Calculations on AlGdO3 perovskite with r²SCAN+rVV10 yield a shear modulus of 125 GPa and a Young's modulus of 313 GPa. Experimentally, AlGdO3 (Pnma) has a shear modulus of 120 GPa (perovskite, isotropic aggregate).
Calculations on Li2B2O3F2 [P2_1, #4] with r2SCAN yield a volume of 8.5 Å³ per atom.
Calculations on RhFeBa2O6 [R-3m, #166] with r²SCAN+U yield a largest atomic moment of 3.91 μB, a magnetisation of 0.17 T, a size of the spin polarisation at Fermi level of 100 % and a lead of parallel spins over the best other order of -78 meV per magnetic atom.
Calculations on MgK6Si8 [R-3c, #167] with HSE06 yield a calculated band gap of 2.28 eV.
With PBE, we obtain for TaIrSb [F-43m] a density of 13.43 g/cm³, a cohesive energy of 6.24 eV/atom and a states at Fermi level of 1.69 per eV per atom.
Calculations on LiTaO2F2 [I-4m2] with r²SCAN+rVV10 yield a shear modulus of 52 GPa and a Young's modulus of 131 GPa.
With r2SCAN, we obtain for ThNiSi [P63/mmc] an energy of formation of -0.82 eV per atom.
With r²SCAN+D4, we obtain for Se2Cl4O3 [P3, #143] a density of 2.41 g/cm³.
Calculations on Ni4DyB4 [R-3m, #166] (spin-unpolarized) with PBE yield an energy of formation of -0.46 eV per atom.
With PBE, we obtain for Sc2Y5B13 [Pm, #6] a volume of 12.2 Å³ per atom.
With r2SCAN, we obtain for Pd3K2Te4 [Fmmm, #69] a volume of 30.6 Å³ per atom.
Calculations on Tc2TiO6 [C2/m, #12] with r2SCAN yield a calculated least direct gap of 1.06 eV.